When Mo(CO)6 adsorbed on a full inhibitor layer of hexanethiol (bound by HexSH → C6H13S* + ½ H2; 5.6 per nm²) on clean TiN(100) (10 Pa gas pressure, 1.78 nm² cell) is calculated with transition-state theory on rev-vdW-DF2//r2SCAN+rVV10 (remark: not checked against measurements; its electronic state is in doubt; with estimated vibrations), the log10(equilibrium coverage) of the molecularly adsorbed species at 250 °C, as a fraction of sites and with reactions neglected is -11.0.
When tricarbonyl(trimethylenemethane)ruthenium adsorbed on a full inhibitor layer of isopropanol (bound by iPrOH → C3H7O* + ½ H2; 3.4 per nm²), less one molecule per cell, on pristine Cu(111) (10 Pa gas pressure, 1.48 nm² cell) is calculated with transition-state theory on rev-vdW-DF2//r2SCAN+rVV10 (remark: not checked against measurements; it binds more strongly between the inhibitors; rates may be too high at low temperature; the inhibitors move aside, over an unknown barrier; with estimated vibrations), the log10(equilibrium coverage) of the molecularly adsorbed species at 250 °C, as a fraction of sites and with reactions neglected is -15.5.
We ran transition-state theory on optB88-vdW//r2SCAN+rVV10 on tricarbonyl(2,3-dimethylbutadiene)ruthenium adsorbed on Ru(0001), with a full layer of H in fcc hollows (1.01 nm² cell, gas at 10 Pa) (remark: not checked against measurements; another reaction may be faster) and found that its log10(equilibrium coverage) of the molecularly adsorbed species at 250 °C, as a fraction of sites and with reactions neglected is -7.2.
We ran transition-state theory on ωB97M-V//r2SCAN+rVV10 on HfCl4 adsorbed on a full inhibitor layer of phenylphosphonic acid (bound by PhPO3H2 + OH* → PC6H5O3* + H* + H2O; 3.3 per nm²), less one molecule per cell, on a-HfO2 with an OH site density of 6.7 sites/nm² (10 Pa gas pressure, 1.19 nm² cell) (remark: not checked against measurements; one patch of a glass that a learned potential made; with estimated vibrations) and found that its log10(equilibrium coverage) of the molecularly adsorbed species at 250 °C, as a fraction of sites and with reactions neglected is 0.0.